Ba3MgTe4 [Pnma]; DFT (r2SCAN); volume 39.9 Å³ per atom